First-principles data

| Compound | System | Theory | Remark | Result |
|---|---|---|---|---|
| reaction Ti(N(CH3)2)2(NH3)Cl* → Ti(N(CH3)2)2(NH2)Cl* + H* on N/Ti-terminated TiN(100) | - | harmonic transition-state theory on rev-vdW-DF2 | this method missed its lab check on barriers | log10 of the forward rate coefficient in s⁻¹ at 200 °C 6.6; log10 of the forward rate coefficient in s⁻¹ at 300 °C 7.4; log10 of the forward rate coefficient in s⁻¹ at 400 °C 8.0; common logarithm of the rate constant of the back reaction in s⁻¹ per site, at 300 °C and unit coverages 2.0 |
| carbon-depositing step CCO* → CO* + C* on the (110) face of molybdenum | - | harmonic transition-state theory on RPBE//rev-vdW-DF2 | - | log10 of the forward rate coefficient in s⁻¹ at 200 °C 7.0; log10 of the forward rate coefficient in s⁻¹ at 300 °C 8.2; log10 of the forward rate coefficient in s⁻¹ at 400 °C 9.1; common logarithm of the rate constant of the back reaction in s⁻¹ per site, at 300 °C and unit coverages 5.4 |
| the reaction HCN* → CN* + H* on Si-terminated hexagonal MoSi2(10-11) | - | harmonic transition-state theory on rev-vdW-DF2 | this method missed its lab check on barriers; the surface itself rearranges; no saddle, as the path falls straight to the products | log10 of the forward rate coefficient in s⁻¹ at 200 °C 2.3; log10 of the forward rate coefficient in s⁻¹ at 300 °C 4.5; log10 of the forward rate coefficient in s⁻¹ at 400 °C 6.1; common logarithm of the rate constant of the back reaction in s⁻¹ per site, at 300 °C and unit coverages 5.8; log10 of the reactive uptake coefficient per gas-surface collision at T = 300 °C 0.0 |
| splitting of chemisorbed AlCl₃ into adsorbed AlCl₂ and a chlorine adatom on Al-terminated Al₃Ta(110) | - | harmonic transition-state theory on rev-vdW-DF2 | this method missed its lab check on barriers | log10 of the forward rate coefficient in s⁻¹ at 200 °C 7.5; log10 of the forward rate coefficient in s⁻¹ at 300 °C 8.5; log10 of the forward rate coefficient in s⁻¹ at 400 °C 9.2; common logarithm of the rate constant of the back reaction in s⁻¹ per site, at 300 °C and unit coverages 11.9; log10 of the reactive uptake coefficient per gas-surface collision at T = 300 °C 0.0 |
| carbon-depositing step CNH* → NH* + C* on the (111) face of nickel | - | harmonic transition-state theory on r²SCAN+rVV10//rev-vdW-DF2 | the same calculation in rev-vdW-DF2 missed its lab check on barriers | log10 of the forward rate coefficient in s⁻¹ at 200 °C -4.4; log10 of the forward rate coefficient in s⁻¹ at 300 °C -1.7; log10 of the forward rate coefficient in s⁻¹ at 400 °C 0.3; common logarithm of the rate constant of the back reaction in s⁻¹ per site, at 300 °C and unit coverages 0.9 |
| reaction CHCH(O)CHC* + O* → CCHCH(C)O* + OH* on the Ir(111) surface | - | harmonic transition-state theory on rev-vdW-DF2 | this method missed its lab check on barriers; a much lower path may exist | log10 of the forward rate coefficient in s⁻¹ per surface site at 200 °C, for unit coverages of the reactants -1.5; log10 of the forward rate coefficient in s⁻¹ per surface site at 300 °C, for unit coverages of the reactants 1.1; log10 of the forward rate coefficient in s⁻¹ per surface site at 400 °C, for unit coverages of the reactants 3.0; common logarithm of the rate constant of the back reaction in s⁻¹ per site, at 300 °C and unit coverages 3.1 |
| elementary step CNH₂* + * → CNH* + H* on θ-CuAl₂(001) with Al termination | - | harmonic transition-state theory on RPBE//rev-vdW-DF2 | - | log10 of the forward rate coefficient in s⁻¹ at 200 °C 0.7; log10 of the forward rate coefficient in s⁻¹ at 300 °C 2.9; log10 of the forward rate coefficient in s⁻¹ at 400 °C 4.4; common logarithm of the rate constant of the back reaction in s⁻¹ per site, at 300 °C and unit coverages 3.1 |
| CHCOH(a) → CCOH(a) + H(a) on the Rh(211) facet | - | harmonic transition-state theory on r²SCAN+rVV10//rev-vdW-DF2 | the same calculation in rev-vdW-DF2 missed its lab check on barriers; the slab's lower magnetic state isn't used | log10 of the forward rate coefficient in s⁻¹ at 200 °C 10.5; log10 of the forward rate coefficient in s⁻¹ at 300 °C 11.0; log10 of the forward rate coefficient in s⁻¹ at 400 °C 11.4; common logarithm of the rate constant of the back reaction in s⁻¹ per site, at 300 °C and unit coverages 7.6; log10 of the reactive uptake coefficient per gas-surface collision at T = 300 °C 0.0 |
| H atom transfer from adsorbed CH₂CHCHCH to the Si-terminated C54-TiSi₂(111) surface, leaving CHCHCHCH* | - | harmonic transition-state theory on optB88-vdW//rev-vdW-DF2 | the same calculation in rev-vdW-DF2 missed its lab check on barriers; the surface itself rearranges | log10 of the forward rate coefficient in s⁻¹ at 200 °C 3.3; log10 of the forward rate coefficient in s⁻¹ at 300 °C 5.0; log10 of the forward rate coefficient in s⁻¹ at 400 °C 6.3; common logarithm of the rate constant of the back reaction in s⁻¹ per site, at 300 °C and unit coverages 5.4 |
| Ni(CH₂CHCH₂)₂(ads) → Ni(CH₂CHCH₂)(CH₂CHCH)(ads) + H(ads) on NiSi(111) with mixed Ni/Si termination | - | harmonic transition-state theory on RPBE//rev-vdW-DF2 | - | log10 of the forward rate coefficient in s⁻¹ at 200 °C 1.4; log10 of the forward rate coefficient in s⁻¹ at 300 °C 3.4; log10 of the forward rate coefficient in s⁻¹ at 400 °C 4.9; common logarithm of the rate constant of the back reaction in s⁻¹ per site, at 300 °C and unit coverages -3.4; log10 of the reactive uptake coefficient per gas-surface collision at T = 300 °C -0.2 |
| conversion of surface-bound CH₃C(CH₂)CH₂ to tmm and atomic hydrogen adsorbates on ruthenium (10-15) | tmm: trimethylenemethane | harmonic transition-state theory on RPBE//rev-vdW-DF2 | - | log10 of the forward rate coefficient in s⁻¹ at 200 °C 7.2; log10 of the forward rate coefficient in s⁻¹ at 300 °C 8.1; log10 of the forward rate coefficient in s⁻¹ at 400 °C 8.8; common logarithm of the rate constant of the back reaction in s⁻¹ per site, at 300 °C and unit coverages 7.3 |
| Al(Me-amd)I2(ads) → AlI₂(ads) + Me-amd(ads) on IrAl(110) (Al/Ir-terminated) | Me-amd: N,N'-dimethylacetamidinate | harmonic transition-state theory on r²SCAN+rVV10//rev-vdW-DF2 | the same calculation in rev-vdW-DF2 missed its lab check on barriers; an adsorbate has partly split | log10 of the forward rate coefficient in s⁻¹ at 200 °C 9.3; log10 of the forward rate coefficient in s⁻¹ at 300 °C 10.0; log10 of the forward rate coefficient in s⁻¹ at 400 °C 10.4 |
| splitting of chemisorbed CH₂CN into adsorbed CHCN and a hydrogen adatom on Si-terminated NiSi₂(111) | - | harmonic transition-state theory on rev-vdW-DF2 | this method missed its lab check on barriers | log10 of the forward rate coefficient in s⁻¹ at 200 °C 1.4; log10 of the forward rate coefficient in s⁻¹ at 300 °C 3.4; log10 of the forward rate coefficient in s⁻¹ at 400 °C 4.8; common logarithm of the rate constant of the back reaction in s⁻¹ per site, at 300 °C and unit coverages 5.5 |
| the reaction Al(N(CH3)2)(Cp)* → Al(N(CH3)2)* + (Cp)* on Al-terminated RuAl(100) | - | harmonic transition-state theory on optB88-vdW//rev-vdW-DF2 | the same calculation in rev-vdW-DF2 missed its lab check on barriers | log10 of the forward rate coefficient in s⁻¹ at 200 °C 7.8; log10 of the forward rate coefficient in s⁻¹ at 300 °C 8.6; log10 of the forward rate coefficient in s⁻¹ at 400 °C 9.2; common logarithm of the rate constant of the back reaction in s⁻¹ per site, at 300 °C and unit coverages 8.4 |
| reaction Ni(acac)* → Ni* + acac* on Al/Ni-terminated NiAl(110) precovered with 6.4 O per nm² | 0.94 nm² cell, acac: acetylacetonate | harmonic transition-state theory on rev-vdW-DF2 | this method missed its lab check on clean surfaces' barriers; the surface itself rearranges; the saddle has no imaginary mode on a rigid slab; the search may have missed a lower arrangement of the layer | log10 of the forward rate coefficient in s⁻¹ at 200 °C 5.7; log10 of the forward rate coefficient in s⁻¹ at 300 °C 6.9; log10 of the forward rate coefficient in s⁻¹ at 400 °C 7.7 |
| Ti(N(CH₃)₂)2Cl₂ + AlI₂ → Ti(N(CH₃)₂)2Cl + AlClI₂ (all species adsorbed on Al₃Ti(110), Al termination) | - | harmonic transition-state theory on rev-vdW-DF2 | this method missed its lab check on barriers; further bonds break past the saddle | log10 of the forward rate coefficient in s⁻¹ per surface site at 200 °C, for unit coverages of the reactants 7.2; log10 of the forward rate coefficient in s⁻¹ per surface site at 300 °C, for unit coverages of the reactants 8.2; log10 of the forward rate coefficient in s⁻¹ per surface site at 400 °C, for unit coverages of the reactants 8.9; common logarithm of the rate constant of the back reaction in s⁻¹ per site, at 300 °C and unit coverages 6.9 |